Calculated properties

* 4H-silicon carbide [P63mc], point defect Au_i: DD-RSH-CAM Au–C nearest-neighbour bond length for charge +1 1.96 Å, Au–C nearest-neighbour bond length for charge -1 2.06 Å